Simulation summary

Pd_Al in IrAl(110) (Al/Ir-terminated, site depth 4.4 Å) / rev-vdW-DF2 / Pd height above the topmost atoms of the clean surface: -4.39 angstrom / off-center displacement of Pd: 0.00 angstrom / r(Pd–nearest Ir): 2.64 angstrom / r(Pd–nearest Al): 2.96 angstrom / Pd Bader charge: -0.18 e / maximum relaxation distance of any host atom: 0.10 angstrom